compound	space group	theory	remark	net moment [μB per atom]
SrLu2Te4	Pnma	DFT-r2SCAN	-	0.0
δ-Cr	-	DFT-r2SCAN	-	0.0
CeRu4As12	Im-3	DFT-r2SCAN	-	0.0
BaTcO3	Pm-3m	DFT-r2SCAN	-	0.0
CoFe₃Ge₄Pr₂	P4̄m2	DFT-r2SCAN	4f moments left out; the magnetic order is undecided	0.0
BiCu₃Mn₄O₁₂	Im3̄	DFT-r2SCAN	-	0.5
Hf2NbFe8Al	R3m	DFT-r2SCAN	-	1.3
anti-Ruddlesden-Popper Ca₄OSb₂	-	r2SCAN+rVV10	-	0.0
D8₈ Mn₅Si₃	-	DFT-r2SCAN	-	1.8
Al₃LaNi₂	P6/mmm	DFT-r2SCAN	-	0.0
BaCd₂O₃	Cmcm	DFT-HSE06	-	0.0
Ni5O8	R-3m	DFT-HSE06	-	0.0
CaCu₂O₈V₂	P2₁/c	r2SCAN+U	the magnetic order is undecided	0.0
orthorhombic S₂Si	-	rev-vdW-DF2	-	0.0
BNi₃YZn	P6/mmm	DFT-r2SCAN	-	0.0
RbIO4	I41/a	DFT-r2SCAN	-	0.0
Mn₅O₁₃Sr₅	P4/m	DFT-r2SCAN	-	0.0
HgIn₂Se₄	I4̄	r2SCAN+rVV10	-	0.0
InRh₂Si	Pnma	DFT-r2SCAN	-	0.0
AuNa₂O₂Rb	Pnnm	DFT-r2SCAN	-	0.0
B₆MgNb₂	P6/mmm	DFT-r2SCAN	-	0.0
C15b Cu₄MgSn	-	DFT-r2SCAN	-	0.0
VNiAs	Pnma	DFT-PBEsol	-	0.0
NiRe	P4/mmm	DFT-r2SCAN	the magnetic order is undecided	0.1